Calculated properties

Task: estimate the r²SCAN result for the triclinic Mo11RuSi24(1-10) surface [P1, No. 1].
Answer: E_surf 1.77 J/m2

Task: estimate the r2SCAN+rVV10 result for rhombohedral silicon monotelluride [R3m, No. 160].
Answer: E_f 0.23 eV/atom